Computed values

(101) surface of α-cristobalite SiO2 with Si-CH3 groups at a coverage of 4.9 nm⁻², O atom (in C5H8O2; bonded to H and C; donating an H bond to O) of reacted acetylacetone (enol) (turned into C6H11O2 (with CH3 from the slab, on Si)), coverage 0.61 per nm² by PBEsol ΔSCF on r2SCAN+rVV10 geometries (remark: its lab check passed, but had no case like this; other products may be lower) → O 1s XPS peak position on a binding-energy scale zeroed at the adsorbate-free surface's vacuum level and calibrated with one measured line 537.73 eV, O 1s binding energy shift relative to the substrate peak 0.93 eV
wurtzite GaN (P63mc), N on Ga's site, charge +1, spin 1/2, about C3v symmetry by DFT-HSE06 → sum of Ga atomic spin populations 0.07 electrons, sum of N atomic spin populations 0.93 electrons
octafluorocyclobutane adsorbed on bare amorphous InGaZnO4, coverage 0.86 per nm², intact by r2SCAN+rVV10 (remark: one small patch, and a learned potential made the glass) → total Bader charge summed over the adsorbate atoms, net of nuclear charge -0.07 e, adsorption-induced vacuum level shift -0.20 eV
otherwise H-covered Si(001)-2×1, band of the antisymmetric deformation of GeH3 bonded to Si (4 modes per cell) at the reacting site after the step Ge2H6(g) → GeH3* + GeH3* (at the two atoms of one dimer (bare Si and bare Si)), 2.4 nm² cell by r2SCAN+rVV10 (remark: the product may have lower forms) → intensity-weighted harmonic frequency ΣI_iω_i/ΣI_i 878 1/cm, harmonic band position after H → D exchange 624 1/cm
gaseous TaF4Cl⁺, doublet, cation of: chlorotetrafluorotantalum by ωB97X-D3(BJ) → most positive spin population of an individual fluorine atom from Hirshfeld analysis 0.01, Hirshfeld spin density on Cl 0.97
the gas-phase ligand exchange RhCl(CO)2 + SiH3N(CH3)2 → Rh(N(CH3)2)(CO)2 + SiH3Cl by PBE0-D3(BJ)//ωB97X-D3(BJ) (remark: not checked against measurements) → ΔHr(T = 298 K) 21.4 kJ mol⁻¹
V_O + N near the interface of a-Al2O3 on a-InGaZn4O7, 1.0 Å into the amorphous InGaZn4O7 from interface 1 by DFT-r2SCAN (remark: one site in one model; shallow levels aren't counted; includes a wider rearrangement of the stack) → equilibrium trap charge state with EF at Ev of a-InGaZn4O7 3 e, q(EF = E_CBM), a-InGaZn4O7 -1 e
CH3CH(C)NCHCNC(CH2)CH2 adsorbed on Ni(111) by rev-vdW-DF2 → shortest C-Ni distance (adsorbate C, surface Ni) 1.83 Å, shortest N-Ni distance (adsorbate N, surface Ni) 1.91 Å, longest C-C bond length in the adsorbate 1.53 Å, maximum C–N bond distance in the adsorbate 1.49 Å
(2×1)-reconstructed Ge(100) surface with each dimer capped by one OH and one H and all OH on the same side of the row, band of the bend of OH bonded to Ge and Hf (the higher in wavenumber of 2 such; one mode per cell) at the reacting site after the step O-H* + HfCl4 → O-HfCl3* + HCl, 1.3 nm² cell by DFT-PBEsol (remark: not checked against measurements; the product may have lower forms; rough, from few k-points) → IR intensity per cell summed over both in-plane directions 150 km/mol
initially bare Cu(111), after adsorbing 6.1 Br per nm², 0.66 nm² cell by r2SCAN+rVV10 → q_Cu from Bader analysis before modification, averaged over surface Cu that will bond to 1 added Br -0.03 e, post-modification mean Bader charge of surface Cu bound to 1 added Br 0.12 e, pre-modification average Cu–Cu back-bond distance (bonds that remain unbroken) at surface Cu sites that bind 1 added Br 2.513 Å, post-modification average Cu–Cu back-bond distance (unbroken bonds) at surface Cu sites with 1 added Br 2.511 Å
step in which adsorbed AlH(CH3)2 and adsorbed ScBr3 react to give adsorbed AlH(CH3)2Br and adsorbed ScBr2 on Al/Sc-terminated Al3Sc(111) by harmonic transition-state theory on r2SCAN+rVV10//rev-vdW-DF2 (remark: the same calculation in rev-vdW-DF2 missed its lab check on barriers; the saddle is only one stage's, and another may be higher; DFT didn't follow the whole path) → log10 of the forward rate coefficient in s⁻¹ per surface site at 200 °C, for unit coverages of the reactants 3.2, log10 of the forward rate coefficient in s⁻¹ per surface site at 300 °C, for unit coverages of the reactants 4.9, log10 of the forward rate coefficient in s⁻¹ per surface site at 400 °C, for unit coverages of the reactants 6.0, 300 °C reverse rate constant per site at unit coverages, log10(k/s⁻¹) 13.0
gas-phase reaction Sn(OEt)4 → Sn(OH)(OEt)3 + C2H4 by PBE0-D3(BJ) → magnitude of the imaginary frequency at the transition state 1887 1/cm, dTS(C-H), breaking bond 1.389 Å, dTS(O-C), breaking bond 1.893 Å, O-H distance of the forming bond at the TS 1.262 Å
gaseous CoCp(N2), name: (cyclopentadienyl)(dinitrogen)cobalt by ωB97M-V//ωB97X-D3(BJ) → ionization energy without geometry relaxation 6.95 eV
amorphous 4:2:3 indium-gallium-zinc oxide, O atom (neighbours In at 2.11 Å (which has 5 O), In at 2.14 Å (6 O), In at 2.18 Å (5 O); 2.56 Å from the defect) at an O vacancy (charge +2; the missing O was bonded to 1 In, 2 Ga and 1 Zn; nearest metals In at 2.2 Å, Ga at 2.2 Å, Ga at 2.4 Å, Zn at 3.1 Å and Ga at 3.2 Å) by r2SCAN ΔSCF (remark: not checked against measurements; a learned potential made the glass; the structure isn't a minimum in HSE06; without the cell's charged background, about 0.2 eV higher per unit of positive charge) → O 1s chemical shift in binding energy, referenced to the average of all O sites in the defect-free film 0.10 eV
amorphous TiO2 surface with an OH density of 4.1 nm⁻², reaction [C4H9S]* + TiCl4 → Cl* + [C4H9S]TiCl3 at a full inhibitor layer of butanethiol (bound by BuSH + OH* → C4H9S* + H2O; 2.7 per nm²), less one molecule per cell,, 1.46 nm² cell by HSE06-D3(BJ)//r2SCAN+rVV10 (remark: not checked against measurements; one patch of a glass that a learned potential made) → reaction energy to the fully separated products, referenced to the separated reactants 0.33 eV
(0001) surface of ruthenium carrying 4.0 Cl per nm² on the terrace, etch step *RuCl + *Cl → RuCl2(g) (the Ru is an adatom, and takes Cl from the terrace), 1.01 nm² cell by transition-state theory on RPBE//r2SCAN+rVV10 (remark: not checked against measurements; a higher saddle may lie on the way; the products lie above the transition state) → log10[k(25 °C)/s⁻¹] for crossing the barrier 4.5, log10[k(250 °C)/s⁻¹] for crossing the barrier 7.9, log10[k(600 °C)/s⁻¹] for crossing the barrier 9.7
bare Mo(110), ordered monolayer of the phosphonic acid C18H39O3P (R-PO(OH)2 → RPO3* + H2, R = octadecyl), 3.58 molecules per nm², 1 per cell by BEEF-vdW on rev-vdW-DF2 geometries (remark: this kind of calculation missed its lab check; such changes were mostly too negative) → work function shift relative to the uncoated surface -1.66 eV
the product complex of the gas-phase ligand exchange RhF6 + AlH3 → RhHF5 + AlH2F, quartet by PBE0-D3(BJ)//ωB97X-D3(BJ) (remark: not checked against measurements) → ΔH(298 K) relative to separated reactants -616.7 kJ mol⁻¹
zinc-blende SiGe (F-43m), Fe on Si's site, an ordered alloy, net spin 5 μB at charge -1 and 4 μB at charge -2 by HISS (remark: this method missed its lab check) → ε(-1/-2) − Ev 0.87 eV, Ec − ε(-1/-2) 0.48 eV
bare monoclinic HfO2(001), C atom (bonded to 2 H, C and S) of intact adsorbed EtSH, coverage 0.95 per nm² by PBEsol ΔSCF on r2SCAN+rVV10 geometries (remark: its lab check passed, but had no case like this; the surface is metastable, as it has a lower form; at best metastable, as a reacted form is lower) → C 1s XPS peak position on a binding-energy scale zeroed at the adsorbate-free surface's vacuum level and calibrated with one measured line 290.97 eV
GaMe3 adsorbed on diamond(100)-(2×1), with one H on each dimer atom, coverage 0.99 per nm², intact by r2SCAN+rVV10 (remark: not checked against measurements) → binding energy to the surface (negative if bound) -0.45 eV
gas-phase dissociative ionization e⁻ + Ni(CO)2(thf) → Ni(CO)2 + THF⁺ + 2 e⁻, thf: tetrahydrofuran by ωB97M-V//ωB97X-D3(BJ) (remark: not checked against measurements) → 0 K thermochemical threshold energy 9.94 eV
[MoO2(C2HO4)2(H2O)2] (solvent: water), distorted octahedral, singlet, ligand bound by 2 carboxyl O, protonated at carboxyl O ×2; ligand, in any protonation state: oxalate by B3LYP-D4/C-PCM with no outer waters → Mo–O(carboxy) bond length, shortest 1.983 Å, max r(Mo–O) for bound carboxyl O 2.014 Å, bond distance between molybdenum and the oxo oxygen 1.690 Å, distance from Mo to the nearest coordinated water oxygen 2.258 Å, max. molybdenum–water bond length r(Mo–Ow) 2.337 Å
Ru substituting for Al at the Σ9 (221)[1-10] symmetric tilt grain boundary in CsCl-type RuAl, substituting for Al 1.7 Å from the boundary plane, one antisite atom per 0.80 nm² by DFT-r2SCAN (remark: not checked against measurements) → segregation energy relative to a substitutional site in bulk RuAl (negative = favorable segregation) -0.12 eV